rev-vdW-DF2//r2SCAN+rVV10 run on Si(100)-(2×1) with H-Si-Si-H surface dimers (one H per dimer atom), Si3H8 adsorbed, 1.18 nm² supercell (remark: not checked against measurements) finished: molecular adsorption energy (negative if bound) = -0.45 eV
r2SCAN ΔSCF on r2SCAN+rVV10 geometries run on 0.25 ML O(fcc)/Ir(111)-(2×2), surface O atom (bonded to Ir, and to C and Ga of the adsorbate; 1.0 Å above the adsorbate-free surface's top heavy atom) beside reacted GaEt3 (split into C2H5Ga (on Ir and O), C2H5 (on O) and C2H5 (on Ir)), 0.98 nm⁻² coverage (remark: its lab check passed, but had no case like this; other products may be lower) finished: core-level O 1s binding energy (from the Fermi level, calibrated to one measured line) = 530.58 eV